At the r2SCAN+rVV10 level, W(CO)₆ on hydroxylated bixbyite In₂O₃(111) with 3.4 bridging OH per nm² (coverage 0.56 per nm², intact) (remark: a bond of the surface opens) shows a d_min(O_ads-In_surf) of 2.29 angstrom, a d_min(C_ads-O_surf) of 1.26 angstrom, a minimum H-bond length, surface O-H···O (H···acceptor distance) of 2.04 angstrom, a largest Δd(C-O) on adsorption of 0.225 angstrom and a largest Δd(W-C) on adsorption of 0.191 angstrom.